DFT results

r²SCAN+SOC gives CuAu11Si2 in Cm (close pair) (remark: doubtful: it includes the strain energy of another functional's geometry) an interaction energy of the pair (negative for attraction) of 0.045 eV. CHGNet 0.3.0 (machine-learned potential) predicts that Ga₂Al₉InP₆Sb₆ in P1 (intermediate pair) has an interaction energy of the pair (negative for attraction) of 0.008 eV.